Calculated properties

| Crystal | Space group | Case | Method | Result |
|---|---|---|---|---|
| triclinic C8H9BrOS | P-1 | - | r2SCAN+rVV10 | Pugh's ductility index (B/G) 2.23; longitudinal wave speed cL 3.19 km s⁻¹; speed of sound (transverse waves) 1.69 km s⁻¹; mean sound velocity vm 1.89 km s⁻¹; ΘD 260 K; κph,min 0.78 W m⁻¹ K⁻¹ |
| CaMgGa | Pmmn | - | r2SCAN | volume-normalised absorption cross-section of a small spherical particle in water over 400–700 nm 22 μm²/μm³; volume-normalised absorption cross-section of a small spherical particle in water over 700–1350 nm 4.7 μm²/μm³ |
| monoclinic K3Ba2NpS6 | C2/m | 237Np Mössbauer effect | r2SCAN+rVV10 | isomer shift at Np nuclei (NpAl2 standard) -19 mm/s |
| YGa4Al | Pmma | - | r2SCAN | volume-normalised absorption cross-section of a small spherical particle in water over 400–700 nm 7.0 μm²/μm³; volume-normalised absorption cross-section of a small spherical particle in water over 700–1350 nm 2.0 μm²/μm³ |
| monoclinic LiAg2ScF6 | P21/c | - | r2SCAN | energy offset between the first and second valence bands 0.00 eV |
| triclinic Mn8O10Cl3 | P1 | - | r2SCAN+U | nearest-neighbour bond length d(Mn–O) 1.83 Å; nearest-neighbour bond length d(Mn–Cl) 2.56 Å |
| monoclinic Zr2(PO4)2(SeO4) | Cc | - | r2SCAN | calculated band gap 4.16 eV |
| SrRhSn | P4/nmm | - | r2SCAN+rVV10 | Im ε_inter at ħω = 3 eV 8.4; Im ε_inter at ħω = 5 eV 3.4 |